Task: estimate the HSE06 on r2SCAN geometries result for an In atom (neighbours O at 2.08, 2.28, 2.31, 2.38 and 2.47 Å; nearest metal Zn at 2.92 Å; 2.24 Å from the defect) with the most spin in its sphere at an O vacancy holding two H (charge +1; as one H on metal and a hydroxyl; the missing O was bonded to 1 In and 2 Ga; nearest metals Ga at 2.0 Å, Ga at 2.2 Å, In at 2.3 Å, Zn at 2.9 Å and Zn at 3.0 Å) in InGaZnO4 with an amorphous structure (remark: not checked against measurements; a learned potential made the glass; it may ionize in a larger cell; this method's Ga and In couplings were 30 to 70% too small in two measured radicals; the isotropic part lacks core polarization; this form is never the stable one in HSE06).
Answer: ¹¹⁵In isotropic hyperfine coupling constant 6691 MHz, principal value of A(¹¹⁵In) with the smallest magnitude 6625 MHz, principal ¹¹⁵In hyperfine coupling constant of intermediate magnitude 6628 MHz and largest-magnitude eigenvalue of the In-115 hyperfine matrix 6820 MHz